Simulation summary

monoclinic Ba2Cu2SSe2 (No. 12) / DFT-PBEsol / formation energy -1.2 eV/atom
tetragonal LaPt2In2B (No. 123) / PET-OMat-S (machine-learned potential) / formation energy -0.5 eV/atom
HfTaZrSi6 (P2) / DFT-r2SCAN / formation energy -0.5 eV/atom
tetragonal YTiO (No. 129) / DFT (LDA) (remark: doubtful: it includes the strain energy of another functional's geometry) / formation energy -2.1 eV/atom
rhombohedral Ag4CaAs2 (No. 166) / DFT-r2SCAN / formation energy -0.4 eV/atom
orthorhombic InGa3P2Bi2 (No. 38) / DFT-HSE06 / formation energy -0.1 eV/atom
Ag3VS3Se (R3m) / rMS-RPBEl / formation energy -0.3 eV/atom
trigonal MgHgSe2 (No. 156) / PBEsol+D3(BJ) (remark: doubtful: it includes the strain energy of another functional's geometry) / formation energy -0.6 eV/atom
Y4Se3O4 (Amm2) / OFR2 / formation energy -3.0 eV/atom
monoclinic TaNbSi4 (No. 8) / rMS-RPBEl (remark: doubtful: it includes the strain energy of another functional's geometry) / formation energy 0.0 eV/atom
tetragonal Cu6S2Se (No. 139) / DFT (LDA) / formation energy 0.0 eV/atom
cubic CaMg3Se4 (No. 221) / DFT (LDA) / formation energy -1.5 eV/atom
rhombohedral Sc3InO6 (No. 148) / DFT-PBEsol / formation energy -3.1 eV/atom
tetragonal BaCu2Te2 (No. 139) / DFT-HSE06 / formation energy -0.9 eV/atom
tetragonal Sr2SeTe (No. 123) / DFT (LDA) / formation energy -2.0 eV/atom
orthorhombic Hf2BC (No. 38) / rVV10 / formation energy -0.4 eV/atom
tetragonal MgRh2B2 (No. 139) / r2SCAN+rVV10 / formation energy -0.5 eV/atom
orthorhombic BaSrMgTe3 (No. 63) / r2SCAN+D3(BJ)-ATM (remark: doubtful: it includes the strain energy of another functional's geometry) / formation energy -1.7 eV/atom
tetragonal Co3Cu (No. 123) / MS2 / formation energy 0.0 eV/atom
hexagonal Ni2Ge (No. 194) / WC / formation energy -0.3 eV/atom; vs observed: Ni2Ge (Pnma): formation enthalpy -111 kJ/mol
monoclinic La4Al4SeS (No. 12) / TPSS (remark: doubtful: it includes the strain energy of another functional's geometry) / formation energy -1.1 eV/atom
trigonal Zr2NbVN4 (No. 156) / DFT (LDA) / formation energy -1.7 eV/atom
In4BAs5 (I-4) / MACE-MPA-0 (machine-learned potential) / formation energy -0.1 eV/atom
triclinic LiGe2H3O5 (No. 1) / MACE-MPA-0 (machine-learned potential) / formation energy -1.4 eV/atom
rhombohedral Ta2GeC (No. 160) / PET-OMat-S (machine-learned potential) / formation energy -0.5 eV/atom
trigonal AlSnSe3 (No. 162) / r2SCAN+rVV10 (remark: doubtful: it includes the strain energy of another functional's geometry) / formation energy -0.6 eV/atom
tetragonal RuRh2Al3 (No. 123) / PET-OMat-S (machine-learned potential) / formation energy -1.0 eV/atom
Ir5Ru3 (P4/mmm) / DFT-HSE06 / formation energy 0.0 eV/atom
Ga2Sb2TeS3Se2 (P1) / DFT-r2SCAN / formation energy -0.4 eV/atom
orthorhombic HfTi2GeO8 (No. 65) / DFT-PBEsol / formation energy -2.9 eV/atom
BiSc3S2Te4 (R3m) / HSE06+D3(BJ) / formation energy -1.3 eV/atom
tetragonal ScZn2Al (No. 123) / DFT-HSE06 (remark: doubtful: it includes the strain energy of another functional's geometry) / formation energy -0.3 eV/atom